Simulation summary

DFT (r2SCAN) gives Rh2Mg2B (Cmmm) (remark: elastically unstable) a C44 of -19.1 GPa, a C55 of 68.9 GPa and a C66 of 8.6 GPa. r²SCAN+rVV10 predicts that Al2ZnTeSe3 (P1) has a heat of formation of -0.86 eV/atom.